Compound & Space group & Method & Result \\
\hline
Ag$_8$GeTe$_6$ & P1, triclinic & r²SCAN+rVV10 & mean Bader charge on silver atoms 0.16 e; mean Bader charge on germanium atoms 0.46 e; mean Bader charge on tellurium atoms -0.30 e \\
Li$_3$TmBi$_2$Se$_6$ & C2/m, monoclinic & r²SCAN & mean Bader charge on lithium atoms 0.91 e; mean Bader charge on thulium atoms 1.91 e; mean Bader charge on bismuth atoms 1.19 e; mean Bader charge on selenium atoms -1.17 e \\
Sr$_3$Zn$_6$Sn$_5$ & Pmmn, orthorhombic & r²SCAN & mean Bader charge on strontium atoms 1.37 e; mean Bader charge on zinc atoms -0.12 e; mean Bader charge on tin atoms -0.67 e \\
LaMg11Al & C2/m & r²SCAN & mean Bader charge on lanthanum atoms 1.11 e; mean Bader charge on magnesium atoms 0.76 e; mean Bader charge on aluminum atoms -5.04 e \\
Fr$_4$RbHg$_3$F$_{12}$ & Im$\bar{3}$m, cubic & r²SCAN & mean Bader charge on francium atoms 0.94 e; mean Bader charge on rubidium atoms 0.90 e; mean Bader charge on mercury atoms 1.38 e; mean Bader charge on fluorine atoms -0.74 e \\
NdTm3S6 & P21/m & r²SCAN & mean Bader charge on neodymium atoms 1.97 e; mean Bader charge on thulium atoms 1.99 e; mean Bader charge on sulfur atoms -1.32 e \\
ScMg$_2$Cu & I4/mmm, tetragonal & r²SCAN & mean Bader charge on scandium atoms 1.30 e; mean Bader charge on magnesium atoms 0.44 e; mean Bader charge on copper atoms -2.19 e \\
Ba$_6$UO$_8$ & Fm$\bar{3}$m, cubic & r²SCAN+U & mean Bader charge on barium atoms 1.47 e; mean Bader charge on uranium atoms 2.66 e; mean Bader charge on oxygen atoms -1.43 e \\
Cu7Ti10S20 & Cm & r²SCAN & mean Bader charge on copper atoms 0.57 e; mean Bader charge on titanium atoms 1.74 e; mean Bader charge on sulfur atoms -1.07 e \\
TaRh$_2$Pt$_4$ & C2/m, monoclinic & r²SCAN & mean Bader charge on tantalum atoms 1.75 e; mean Bader charge on rhodium atoms -0.19 e; mean Bader charge on platinum atoms -0.34 e \\
IrIn$_6$Ge$_2$ & P$\bar{6}$2m, hexagonal & r²SCAN & mean Bader charge on iridium atoms -1.39 e; mean Bader charge on indium atoms 0.45 e; mean Bader charge on germanium atoms -0.67 e \\
Fr$_2$CuNbS$_4$ & Fddd, orthorhombic & r²SCAN+rVV10 & mean Bader charge on francium atoms 0.84 e; mean Bader charge on copper atoms 0.47 e; mean Bader charge on niobium atoms 1.86 e; mean Bader charge on sulfur atoms -1.00 e \\